Calculated properties

When a substitutional In impurity at the B site (In_{B}) in zinc-blende BP (neutral) is calculated with r2SCAN, the d_In–P (4 nearest P) is 2.32 Å and the radial force constant kr between In and each of its 4 nearest P neighbours is 14.2 eV/Å².